Simulation summary

| formula | case | method | result |
|---|---|---|---|
| third intermediate (INT3) in the aqueous hydrolysis of the Si-N bond of SiF3-N(CH3)2, a cluster model of SiCN | 3 further explicit waters, in pure water, associative path; at this point: adduct | ωB97M-V/SMD//B3LYP-D4 | Si-N Wiberg bond order (bond to the leaving group) 0.42; intrinsic atomic orbital charge on the central Si 2.00 e; intrinsic atomic orbital charge on the leaving N -0.48 e; Si-O Wiberg bond order (new bond) 0.75 |
| intermediate formed in water when H3PO4 cleaves the Si-N bond of Si(OH)3-NHSiH3 (cluster model of Si3N4) | no further explicit waters, etchant at 1 mol/L, associative path; at this point: adduct | ωB97M-V/SMD//B3LYP-D4 | Si-N Wiberg bond order (bond to the leaving group) 0.42; intrinsic atomic orbital charge on the central Si 1.86 e; intrinsic atomic orbital charge on the leaving N -0.94 e |